Calculated properties

We ran ωB97M-V//PBE0-D3(BJ) on the gas-phase reaction SiCl4(C2H4) → SiCl4 + C2H4 (remark: not checked against measurements; a ligand is only loosely held) and found that its bond-breaking enthalpy at 298 K is 4.3 kJ/mol, its reaction Gibbs energy, Δ_rG, at T = 298 K and p = 1 bar is -24 kJ/mol, its reaction Gibbs energy, Δ_rG, at T = 500 K and p = 1 bar is -49 kJ/mol and its reaction Gibbs energy, Δ_rG, at T = 700 K and p = 1 bar is -73 kJ/mol. When an isolated pair of neutral F and Zn atoms (lowest electronic state found, relative to the separate atoms) is calculated with scalar-relativistic PBE0 (remark: not checked against measurements), the interaction energy ΔE_int at 0.45 Å is 718.4 eV, the interaction energy ΔE_int at 0.5 Å is 517.8 eV, the interaction energy ΔE_int at 0.6 Å is 287.1 eV, the interaction energy ΔE_int at 0.7 Å is 169.7 eV, the interaction energy ΔE_int at 0.8 Å is 103.3 eV and the interaction energy ΔE_int at 0.9 Å is 61.64 eV.